With hybrid DFT (HSE06), we obtain for hexagonal Nb2Ge in P-62m, #189 a lowest optical phonon at the zone centre (negative if imaginary) of -171.5 cm⁻¹.
With hybrid DFT (HSE06), we obtain for AgHg2AlTe4 in I-42m a lowest optical phonon at the zone centre (negative if imaginary) of 27.48 cm⁻¹.
Calculations on orthorhombic SnGe3Si6 in Imm2, #44 (+3% biaxial strain parallel to (100)) with DFT (r2SCAN) (remark: doubtful: differences from other cells or methods may come from unequal k-meshes, smearings or other settings) yield a lowest optical phonon at the zone centre (negative if imaginary) of 61.29 cm⁻¹.
With SevenNet-0 (machine-learned potential), we obtain for NiCuAl2 in Cm a lowest optical phonon at the zone centre (negative if imaginary) of 111.4 cm⁻¹.
With DFT (PBEsol), we obtain for trigonal CsAgHfF6 in P312, #149 (+4.5% [1-100]/[11-20] shear strain) a lowest optical phonon at the zone centre (negative if imaginary) of 28.78 cm⁻¹.
With PET-OMAD-S (machine-learned potential), we obtain for rhombohedral YGaH6 in R-3m, #166 (+2% biaxial strain in (0001), no Poisson relaxation) a lowest optical phonon at the zone centre (negative if imaginary) of -126.2 cm⁻¹.
With DFT (r2SCAN), we obtain for triclinic Cd2Zn4SeS5 in P1, #1 (uniaxial strain ∥ [001]: +3%) a lowest optical phonon at the zone centre (negative if imaginary) of 51.63 cm⁻¹, a mean electronic relative permittivity of 5.663 and a long-wavelength refractive index (mean over directions) of 2.380.
Calculations on La2Zn4AlGa3 in C222 with PET-OMat-S (machine-learned potential) yield a lowest optical phonon at the zone centre (negative if imaginary) of 61.77 cm⁻¹.
Calculations on RhPdNi2Ge2 in P4mm with DFT (PBEsol) yield a lowest optical phonon at the zone centre (negative if imaginary) of 107.6 cm⁻¹, a resistivity from phonons at 300 K (in the basal plane) of 20.67 μΩ cm, a resistivity from phonons at 300 K (along c) of 20.46 μΩ cm, an electron-phonon coupling constant λ of 0.214 and an electrons' mean free path at 300 K of 8.365 nm.
Calculations on rhombohedral Ba3Sc4O9 in R-3, #148 with DFT (r2SCAN) yield a lowest optical phonon at the zone centre (negative if imaginary) of 60.90 cm⁻¹, a mean electronic relative permittivity of 4.325, a long-wavelength refractive index (mean over directions) of 2.080 and a birefringence (extraordinary less ordinary index) of 0.055.
With PET-MAD-S 1.6 (machine-learned potential), we obtain for rhombohedral BeMg3TeS3 in R3m, #160 a lowest optical phonon at the zone centre (negative if imaginary) of 102.2 cm⁻¹.
Calculations on tetragonal SrCuGe2Si in I4mm, #107 with SevenNet-0 (machine-learned potential) yield a lowest optical phonon at the zone centre (negative if imaginary) of 72.36 cm⁻¹.